DFT results

Cu7Zn2, film with its surfaces parallel to the (10-10) planes, ~12 Å thick; PBEsol; electron work function 4.79 eV